| formula | case | functional | remark | IR intensity per cell from the dynamic dipole normal to the surface [km/mol] |
|---|---|---|---|---|
| clean Si(111)-2×2 with adatoms | band of the Si-Si stretch of SiH2 bonded to Cl and Si (mixed with the motion of the slab's own bonds; one mode per cell) at the reacting site after the step SiH2Cl2(g) → SiH2Cl* + Cl* (at an adatom and the nearest rest atom (bare Si and bare Si)), cell area 1.5 nm² | rev-vdW-DF2 | not checked against measurements; the product may have lower forms | 0.4 |
| SiO₂(101) (α-cristobalite, 4.9 single silanols/nm²) | band of the bend of OH bonded to Hf and Si (the lower in wavenumber of 2 such; one mode per cell) at the reacting site before the step Hf-O-H* + ZrCl4 → Hf-O-ZrCl3* + HCl (earlier: HfCl4 binds at O-H and loses Cl as HCl, then H2O replaces the grafted group's Cl with OH, releasing HCl (three times)), cell area 1.6 nm² | GGA-PBEsol | not checked against measurements; less sure, as it couples to atoms that were held | 21 |